Within binary-encounter-Bethe (BEB) theory on G0W0 levels//ωB97X-D3(BJ), gaseous MoBr5 (name: molybdenum pentabromide) (remark: not checked against measurements) is found to have an electron-impact ionization rate coefficient (Maxwellian electrons, kT = 2 eV) of 1e-15 m³/s, an electron-impact ionization rate coefficient (Maxwellian electrons, kT = 3 eV) of 8e-15 m³/s, an electron-impact ionization rate coefficient (Maxwellian electrons, kT = 5 eV) of 4.8e-14 m³/s and an electron-impact ionization rate coefficient (Maxwellian electrons, kT = 10 eV) of 2.2e-13 m³/s. gaseous MoH(CO)2 (name: dicarbonylhydridomolybdenum) was studied in binary-encounter-Bethe (BEB) theory on G0W0 levels//ωB97X-D3(BJ) (remark: not checked against measurements), where its electron-impact ionization rate coefficient (Maxwellian electrons, kT = 2 eV) equals 9.1e-16 m³/s, its electron-impact ionization rate coefficient (Maxwellian electrons, kT = 3 eV) equals 5.2e-15 m³/s, its electron-impact ionization rate coefficient (Maxwellian electrons, kT = 5 eV) equals 2.5e-14 m³/s and its electron-impact ionization rate coefficient (Maxwellian electrons, kT = 10 eV) equals 1.1e-13 m³/s.